## second transition state in the aqueous cleavage of the Zn-O bond of Zn(OH)(H2O)2-OSn(OH)3 (a cluster model of an oxide of In, Ga, Zn or Sn, such as IGZO or ITO) by HF with H3O⁺, 3 further explicit waters, etchant at 1 mol/L, its parts already together, a path on which the metal first binds the new group; at this point: H transfer
B3LYP-D4/C-PCM results
Zn-O distance (bond to the leaving group): 2.329 Å
magnitude of the imaginary frequency: 554 cm-1

## first transition state in the aqueous cleavage of the Zn-O bond of Zn(OH)(H2O)2-OGa(OH)2(H2O) (a cluster model of an oxide of In, Ga, Zn or Sn, such as IGZO or ITO) by H2O2 (keeping its O-O bond), 3 further explicit waters, etchant at 1 mol/L, a path on which the metal first binds the new group; at this point: Zn-O forms and 2 H transfers
B3LYP-D4/C-PCM results
Zn-O distance (bond to the leaving group): 2.006 Å
magnitude of the imaginary frequency: 582 cm-1
Zn-O distance (forming bond): 2.230 Å
angle between the forming bond and the bond to the leaving group: 87 degrees

## intermediate in the aqueous cleavage of the Zn-O bond of Zn(OH)(H2O)2-OSn(OH)3 (a cluster model of an oxide of In, Ga, Zn or Sn, such as IGZO or ITO) by H3PO4, 3 further explicit waters, etchant at 1 mol/L, a path on which the metal first binds the new group; at this point: with the bond whole and a new group other than water on the metal
B3LYP-D4/C-PCM results
Zn-O distance (bond to the leaving group): 2.121 Å

## the first transition state in the aqueous cleavage of the Zn-O bond of Zn(OH)(H2O)2-OSn(OH)3 (a cluster model of an oxide of In, Ga, Zn or Sn, such as IGZO or ITO) by HF with H3O⁺, 3 further explicit waters, etchant at 1 mol/L, its parts already together, a path on which the metal first binds the new group; at this point: Zn-F forms
B3LYP-D4/C-PCM results
Zn-O distance (bond to the leaving group): 1.978 Å
magnitude of the imaginary frequency: 81 cm-1
Zn-F distance (forming bond): 2.707 Å
angle between the forming bond and the bond to the leaving group: 67 degrees